When an added V atom in a-W4N (inserted into the largest voids, then relaxed, average over sites) is calculated with DFT-r2SCAN (remark: a learned potential made the glass), the V Bader charge at the local minimum is 0.94 e, the Bader volume of V at rest is 9.4 Å^3, the magnetic moment of V at its equilibrium site is 0.2 μ_B and the dNN of V at its relaxed site is 2.03 Å.